Task: estimate the r2SCAN with a full core hole result for an O atom (neighbours Ga at 1.85 Å (which has 4 O), Zn at 1.93 Å (4 O), In at 2.12 Å (4 O); 2.63 Å from the defect) at an O vacancy (charge +2; the missing O was bonded to 2 Ga; nearest metals Ga at 1.6 Å, Ga at 2.7 Å, Zn at 2.8 Å, Ga at 3.1 Å and In at 3.5 Å) in In-Ga-Zn oxide (amorphous, 1:3:2 metal atomic ratio) (1 eV broadening, energies calibrated against the measured ZnO peak) (remark: such values missed their lab check; a learned potential made the glass; includes a lasting rearrangement of the glass).
Answer: onset energy of the oxygen K-edge NEXAFS spectrum at the 0.25 Mb level 531.86 eV, spectral centroid Ec of the oxygen K-edge absorption in the range 528 to 548 eV 538.44 eV, oxygen K-edge absorption peak energy (1st of 3 peaks) 533.6 eV, O K-edge absorption peak energy (2nd of 3 peaks) 536.5 eV and oxygen K-edge NEXAFS peak position (3rd peak out of 3) 542.2 eV

Q: What does r2SCAN+rVV10 give for initially bare Pd(111), after adsorbing 11.4 Cl per nm² (0.79 nm² cell) (remark: a rebuilt layer, which a real surface needn't reach; its electronic state is in doubt; r2SCAN+rVV10's magnetism here may be an artefact; this method missed its lab check on level shifts)?
A: The Φ is 6.04 eV and the change in work function from the unmodified surface is 0.78 eV.

Q: What does HISS + transition-state theory with a kT/h prefactor give for threefold-coordinated Si with back bonds to one Ge, one O and one Si near the interface of HfO₂/SiO₂ on Si-strained Si₀.₅Ge₀.₅(001) (0.4 Å into the Si0.5Ge0.5 from interface 4, the lower (001) face of Si0.5Ge0.5 against SiO2, total charge 0, reaction: Si• + H2O → Si-OH + H) (remark: one path at one site in one model; the molecule starts bonded to another atom; the released atom ends up bonded, not free; not checked against measurements)?
A: The lg(kf/s⁻¹), ZPE-corrected, at 125 °C is -4.6 and the lg(kf/s⁻¹), ZPE-corrected, at 400 °C is 2.8.

Q: What does r2SCAN molecular dynamics give for the recoil ejection of Ga(OH) from the surface of a-InGaZnO₄ with OH (reconstructed) (one trajectory at 0 K in a 1.16 nm² cell, Ga(OH) recoiling as a unit along the outward normal with 16.61 eV, with 3 Ga-O bonds to the surface and Ga 2.48 Å under the highest atom, departing fragment: kicked atoms with clinging ligands, less any broken away) (remark: may be off, as the trajectory didn't conserve energy well; a learned potential made the glass)?
A: The sum of the atomic-sphere magnetic moments of the departing fragment at 82.23 fs is 0.00 μB, the sum of the atomic-sphere magnetic moments of the departing fragment at 100.23 fs is 0.00 μB, the sum of the atomic-sphere magnetic moments of the departing fragment at 121.23 fs is 0.00 μB, the sum of the atomic-sphere magnetic moments of the departing fragment at 143.43 fs is 0.00 μB, the sum of the atomic-sphere magnetic moments of the departing fragment at 172.35 fs is 0.00 μB and the sum of the atomic-sphere magnetic moments of the departing fragment at 205.35 fs is 0.00 μB.

Q: What does DFT (r2SCAN) give for interstitial O at the metastable form of the Σ5 (310)[001] symmetric tilt grain boundary in θ-CuAl2 (one solute per 0.91 nm² of boundary area) (remark: not checked against measurements; a lower structure may exist; the fracture surfaces are metastable)?
A: The Δ(2γ_int) per solute atom in the Rice-Wang model, solute at its most stable site on either fracture surface (negative = embrittling) is -0.15 eV, the change in work of separation per unit area (solute at its most stable site on either fracture surface) is -0.03 J m-2 and the free surface segregation energy E_seg (bulk CuAl₂ interstitial reference, solute in its lowest-energy site on either fracture surface, exothermic negative) is -0.50 eV.

Task: estimate the binary-encounter-Bethe (BEB) theory on G0W0 levels//ωB97X-D3(BJ) result for gaseous ZrF4(OH2) (name: aquatetrafluorozirconium) (remark: not checked against measurements).
Answer: electron-impact total ionization cross section (TICS) at 200 eV 9.95 Å², electron-impact total ionization cross section (TICS) at 500 eV 6.53 Å² and electron-impact total ionization cross section (TICS) at 1000 eV 4.14 Å²

Task: estimate the DFT (r2SCAN) result for interstitial-type Li defect near the boundary of non-crystalline SiO₂ on non-crystalline InGaZnO₄ (0.7 Å into the amorphous SiO2 from interface 2, bonded to 3 O at charge +1) (remark: one site in one model; shallow levels aren't counted).
Answer: charge state stable throughout the band gap of amorphous InGaZnO₄ 1 e

Task: estimate the ωB97M-V/C-PCM//B3LYP-D4 result for Ge–Sn bond cleavage in GeH₂(OH)-SnH₃ (a cluster model of GeSn) by F⁻ in aqueous solution (direct reaction in 1 M etchant without forming an adduct, 3 extra explicit solvent waters) (remark: this method missed its lab check).
Answer: Gibbs energy of the first transition state relative to the separated reactants (Ge-F forms, Ge-O forms and Ge-Sn breaks, 25 °C) 90.9 kJ/mol, relative Gibbs energy ΔG of the intermediate (bond cleaved, incoming group bound to the central atom, 25 °C, separated reactants as zero) 60.0 kJ mol⁻¹ and G(TS2) − G(separated reactants) for H transfer at 25 °C 100.9 kJ mol⁻¹

Q: What does BEEF-vdW on rescaled rev-vdW-DF2 geometries give for the CoSi(100) slab with one Ir atom substituted at the Co site 0.1 Å below its Co/Si-terminated surface (remark: the same calculation in rev-vdW-DF2 missed its lab check on pure metals; the clean slab may be magnetic)?
A: The energy to replace one cobalt atom with iridium, using solid iridium and ferromagnetic solid cobalt as reservoirs is -0.41 eV.

Task: estimate the RPBE at r2SCAN's lattice result for the complex formed by a vacant carbon site and a substitutional chlorine impurity at the carbon site (Va_C–Cl_C) in 4H-silicon carbide (P6₃mc, no. 186) (4H polytype, charge +2, C1 symmetry, atom: the defect's Cl, with 4 Si as neighbours).
Answer: ωE (stiffest axis, all other atoms clamped) 299 cm-1

Task: estimate the DFT (PBEsol) result for the band of the rock of CH3 bonded to N (mixed with the antisymmetric N-C stretch of CH3 bonded to N; the 2nd highest in wavenumber of 3 such; 10 modes per cell) at the reacting site after the step Hf(NMe2)4 → Hf(NMe2)3* + NMe2* on adsorbate-free GaN(10-10) (simulation cell of 1.0 nm²) (remark: not checked against measurements; the product may have lower forms).
Answer: infrared band strength per cell for out-of-plane polarisation 4.9 km/mol

Q: What does transition-state theory on rev-vdW-DF2//r2SCAN+rVV10 give for the ligand transfer Cl* + Hdmae → dmae* + HCl (dmae = 2-dimethylaminoethoxide), which hands dmae to a top Ni atom (originally bonded to 5 Cl) on NiCl2(10-14) (1.44 nm² cell) (remark: r2SCAN+rVV10 missed its lab check on barriers; a higher saddle may lie on the way; a lower path may exist; the barrier may be largely the molecule's release from another site)?
A: The log10 of the kinetic constant in s⁻¹ for the adsorbed molecule passing over the barrier at 150 °C is -3.4, the log10 of the kinetic constant in s⁻¹ for the adsorbed molecule passing over the barrier at 250 °C is -0.2 and the log10 of the kinetic constant in s⁻¹ for the adsorbed molecule passing over the barrier at 350 °C is 1.9.

Q: What does DFT (r2SCAN) give for vacancy-compensated Eu-doped Pca2₁ Hf₀.₅Zr₀.₅O₂, Eu on 12.5% of cation sites and vacancies on 3.12% of O sites (zero stress, single Hf₁₄Zr₁₄Eu₄O₆₂ SQS, single domain, axis 1 ∥ long axis, axis 3 ∥ P (fluorite reference)) (remark: not checked against measurements)?
A: The elastic constant C44 is 74 GPa, the elastic constant C55 is 57 GPa and the elastic constant C66 is 96 GPa.

Q: What does r2SCAN + T-matrix and Boltzmann transport give for P on Zn's site in zinc-blende ZnSe (F-43m) (charge +1, no free-carrier scattering, 1e20 defects/cm³) (remark: this method missed its lab check on dopants that give free carriers; the defect's scattering is probably a little low)?
A: The thermal conductivity (lattice part, 200 K) is 10.9 W m⁻¹ K⁻¹, the thermal conductivity (lattice part, 400 K) is 6.64 W m⁻¹ K⁻¹ and the thermal conductivity (lattice part, 600 K) is 4.70 W m⁻¹ K⁻¹.

Task: estimate the r2SCAN+rVV10 result for a Si atom (in Cl3Si; bonded to 3 Cl, and to O of the surface) of reacted SiCl4 (split into Cl3Si (on Hf and O) and Cl (on Hf)) on fluorinated monoclinic HfO2(001), with 7.6 bridging F per nm² (coverage 0.95 per nm²) (remark: one of several forms of this termination; the surface is metastable, as it has a lower form; other products may be lower).
Answer: smallest bond length d(Si–Cl) 2.01 Å, longest Si–Cl bond length 2.09 Å, length of the Si-O bond to the substrate 1.64 Å and z − z(top heavy atom of the adsorbate-free surface) 1.5 Å

Task: estimate the RPBE//rev-vdW-DF2 result for RuO₄* → RuO₃* + O* on Ru/Si-terminated CsCl-type RuSi(110) with 14.4 Si/nm² preadsorbed (A = 0.97 nm²) (remark: the surface itself rearranges; the barrier may be far too high, as the top wasn't joined to the reactant; no saddle, as the path falls straight to the products; further bonds break past the saddle).
Answer: E_max(proposed path) − E(gas-phase reactant) -5.81 eV

Q: What does harmonic transition-state theory on r2SCAN+rVV10//rev-vdW-DF2 give for the reaction HCl* → Cl* + H* on Si-terminated NbSi2(10-12) precovered with 5.2 Cl per nm² (1.53 nm² cell) (remark: the same calculation in rev-vdW-DF2 missed its lab check on clean surfaces' barriers)?
A: The log10(k1/s⁻¹), forward step, T = 200 °C is 10.1, the log10(k1/s⁻¹), forward step, T = 300 °C is 10.4, the log10(k1/s⁻¹), forward step, T = 400 °C is 10.7 and the 300 °C reverse rate constant per site at unit coverages, log10(k/s⁻¹) is 1.5.

Q: What does HSE06-D3(BJ)//r2SCAN+rVV10 give for the etch step (*O)SiF3 + FNO(g) → *ONO + SiF4(g) (FNO breaking the last Si-O back bond; once the site has reacted with 1 HF) on (0001) face of alpha-quartz SiO₂ bearing 9.7 geminal silanols per square nanometer (in-plane cell area of 1.44 nm²) (remark: not checked against measurements)?
A: The reactant adsorption energy (negative if bound) is -0.20 eV, the ΔE_rxn with reactants and products at infinite separation is 0.28 eV, the energy of reaction for the most favourable site examined, with reactants and products at infinite separation is 0.12 eV and the ΔE_rxn from isolated reactants to adsorbed products (before desorption) is -0.14 eV.

Q: What does PW6B95-D3(BJ)//ωB97X-D3(BJ) give for the gas-phase protolysis PtCl2(CO)2 + (CH3)2NNH2 → Pt(CH3N(CH3)NH)Cl(CO)2 + HCl (remark: the same calculation in ωB97M-V missed its lab check on activation energies)?
A: The ΔH‡ (298 K, singlet path, vs. separated reactants) is 136.5 kJ mol⁻¹.

Task: estimate the r2SCAN with half a core hole result for an O atom (neighbours Ga at 1.83 Å (which has 4 O), Zn at 1.92 Å (4 O), Zn at 1.92 Å (4 O); 3.45 Å from the defect) at an O vacancy (charge +2; the missing O was bonded to 4 Zn; nearest metals Zn at 2.2 Å, Zn at 2.5 Å, Zn at 2.6 Å, Ga at 3.3 Å and Ga at 3.6 Å) in In-Ga-Zn oxide (amorphous, 1:1:2 metal atomic ratio) (remark: such values missed their lab check; a learned potential made the glass).
Answer: shift in the O K-edge absorption threshold with respect to the same atom without the defect -0.68 eV and O K-edge absorption centroid shift relative to the same atom without the defect 0.17 eV

Task: estimate the rev-vdW-DF2 result for an AbbA BccB In₂SSe homobilayer of GaSe-type layers, sequence S-In-In-Se / Se-In-In-S from the bottom up (sites labeled bottom to top, uppercase for anions and lowercase for cations) (remark: not checked against measurements).
Answer: VBM relative to the vacuum level above -6.168 eV and CBM vs. vacuum (top surface) -5.113 eV

Q: What does r2SCAN+rVV10 give for polar orthorhombic Hf₀.₅Zr₀.₅O₂ (space group Pca2_1) with 3.12% of the cations replaced by Ba and 3.12% by W (zero stress, single Hf₁₅Zr₁₅BaWO₆₄ SQS, single domain, axis 1 ∥ long axis, axis 3 ∥ P (fluorite reference)) (remark: not checked against measurements)?
A: The piezoelectric modulus e33 is -1.86 C/m², the piezoelectric modulus e31 is -2.51 C/m², the piezoelectric modulus e32 is -1.79 C/m², the piezoelectric modulus e15 is -0.33 C/m² and the piezoelectric modulus e24 is 0.73 C/m².

Q: What does rev-vdW-DF2 give for gaseous Hg2I4, the dimer of HgI2 (from the crystal with space group I41/amd, 8 formula units per primitive cell)?
A: The total dipole moment μ_tot is 0.00 D and the smallest harmonic vibrational wavenumber ν̃_min is 7 cm-1.

Q: What does DD-PBE0 on HSE06 geometries give for the complex formed by a substitutional nitrogen impurity at the oxygen site and a substitutional hafnium impurity at the aluminum site (N_O–Hf_Al) in alpha-alumina (charge +1, spin 1/2, about C1 symmetry, nucleus: O with 4 Al at 1.85 to 2.02 Å, 2.62 Å from the atom with the most spin)?
A: The Fermi contact hyperfine coupling a_iso of ¹⁷O is -16.4 MHz, the uniaxial hyperfine constant b of the oxygen-17 nucleus (A∥ = a + 2b) is -7.47 MHz, the ¹⁷O nuclear quadrupole coupling e²Qq/h is 2.31 MHz and the Voronoi spin population of the atom is 0.042 electrons.